Calculated properties

Ba2ZrTiO6 in Fm-3m | HSE03 | theoretical lowest direct band-gap energy E_dir: 3.671 eV
Ge2 Hf1 Si2 Ti3 in #6 | vdW-DF-cx | DOS within ~0.2 eV of E_F: 0.287 states/eV per atom